First-principles data

wurtzite GaN, Hg_Ga center, charge +1, spin 1, about Cs symmetry, nucleus: Ga with 4 N at 1.93 to 1.96 Å, 3.92 Å from the atom with the most spin, mean of 2 alike by PBEsol on HSE06 geometries => nuclear quadrupole coupling constant (NQCC) of gallium-69 -7.53 MHz, spin-up minus spin-down electron count in the atom's Voronoi cell 0.003 electrons